DFT results

Ga2SeTe2 (Cc), (010) surface, 10.5 Å film / HISS / electron affinity 4.20 eV
orthorhombic mercury selenide (Pnma), 2D slab, 2 layers / rVV10 / electron affinity 4.78 eV
tetragonal Ca4GeS5 (100) surface (I4), 4.4 Å film / r2SCAN meta-GGA / electron affinity 3.06 eV
NiBi2F8, 2D slab / HSE06 hybrid DFT / electron affinity 3.94 eV